Calculated properties

Cd2SnSe4 (space group I-4) / a model fitted to full electron-phonon transport (PBEsol, on bands fitted to HSE06's, with spin-orbit coupling) / highest direction-averaged hole power factor (PF), modeled by a fit to full matrix elements: 6.8 μW/(cm K²)
GeS2 (space group P42/nmc) / a model fitted to full electron-phonon transport (PBEsol, on bands fitted to HSE06's) / highest direction-averaged hole power factor (PF), modeled by a fit to full matrix elements: 12 μW/(cm K²)
Mg₂Ga₂Se₄S (space group P-3m1) / a model fitted to full electron-phonon transport (PBEsol, on bands fitted to HSE06's, with spin-orbit coupling) / highest direction-averaged hole power factor (PF), modeled by a fit to full matrix elements: 2.1 μW/(cm K²)
MgBeTe₂ (space group I-42d) / a model fitted to full electron-phonon transport (PBEsol, on bands fitted to HSE06's, with spin-orbit coupling) / highest direction-averaged hole power factor (PF), modeled by a fit to full matrix elements: 10 μW/(cm K²)